Cl substituting for Al at the Σ3 (111)[1-10] symmetric tilt grain boundary in NiAl with the CsCl structure, Γ = 1/0.57 atoms/nm² / DFT-r2SCAN (remark: not checked against measurements) / change in Griffith work of interfacial separation per solute atom (Rice-Wang, negative if embrittling), solute kept at the site where cleavage finds it -3.68 eV / change in work of separation per unit area (solute left in its as-cleaved position) -1.04 J m⁻² / as-cleaved fracture-surface segregation energy relative to substitutional solute in bulk NiAl (negative = attractive) -4.69 eV
elementary step RhCl(PF3)2* → Rh(PF3)2* + Cl* on NH-covered Rh(111) with 5.7 preadsorbed NH per nm², slab area 1.57 × 10⁻¹⁴ cm² per cell / harmonic transition-state theory on RPBE//rev-vdW-DF2 (remark: may be too fast, as any rise to the separated fragments isn't counted) / decadic logarithm of the forward rate coefficient in s⁻¹ at 200 °C 8.7 / decadic logarithm of the forward rate coefficient in s⁻¹ at 300 °C 9.4 / decadic logarithm of the forward rate coefficient in s⁻¹ at 400 °C 9.9 / log10(reaction probability per collision from the gas) at 300 °C, site blocking by the layer ignored 0.0
initially bare InP(110), after adsorbing 4.1 Cl per nm², reaction HCl(g) → Cl(surface) + 1/2 H2(g), 1.47 nm² cell / RPBE//r²SCAN+rVV10 (remark: r2SCAN+rVV10 missed its lab check on metals; a rebuilt layer, which a real surface needn't reach) / average reaction energy from zero to this coverage -0.68 eV
reaction of ScF2(H2O)–OSc(OH)2(H2O) (model compound for Sc2O3) with HF and the H3O⁺ ion that cleaves the Sc–O linkage in water, alternative to the lowest reaction path found, bond from metal to entering group formed first, 3 extra explicit waters, c(etchant) = 1 mol/L, etchant fragments already together / PBE0-D3(BJ)/SMD//B3LYP-D4 (remark: this method missed its lab check; the metal has fewer neighbors than in many solids, so may react far more easily than its film; the metal may hold too few waters; ωB97M-V's barriers on metals are below measured ones; forms with a further bridge, which can be much lower, were left out) / Gibbs free energy barrier at 25 °C (largest rise from the reactants or any preceding minimum) 37.3 kJ/mol
Ti2N in P42/mnm, W on Ti's site, rich limits set by the pure elements or spontaneous vacancies, ignoring other compounds / DFT-r2SCAN (remark: not checked against measurements) / W impurity formation energy in the Ti-rich limit, referenced to bulk W 1.62 eV / W impurity formation energy in the N-rich limit, referenced to bulk W -0.58 eV
gas-phase electron-impact dissociative ionization e + CuClBr → CuBr⁺ + Cl + 2e / CCSD(T)//ωB97X-D3(BJ) (remark: not checked against measurements) / thermodynamic threshold (T = 0 K) 12.03 eV
pristine Cu(111), reaction C6H6N* + H2O → aniline + OH* at a full inhibitor layer of aniline (bound by aniline → C6H6N* + ½ H2; 5.4 per nm²), 1.48 nm² of surface per supercell / r²SCAN+rVV10 (remark: this method missed its lab check on layers' densities and losses; the reference surface relaxed to a lower form) / activation barrier from the adsorbed state 0.32 eV / transition-state level, with the zero of energy at the separated reactants 0.11 eV / ΔE_r for forming the adsorbed products from the non-interacting reactants -0.04 eV / reaction energy from the separated reactants to the separated products 0.24 eV / energy of the separated products relative to the separated reactants, with surface annealing 0.10 eV / gaseous product desorption energy 0.28 eV
Cu on In's site with added H near the interface of amorphous Al2O3 on bixbyite In2O3(001), 3.7 Å into the bixbyite In2O3 from interface 1 / HISS (remark: one site in one model; shallow levels aren't counted) / energetically favoured defect charge with the Fermi level at the VB edge of bixbyite-type In2O3 1 e / equilibrium charge state (E_F at the CBM of bixbyite-type In2O3) 0.00 e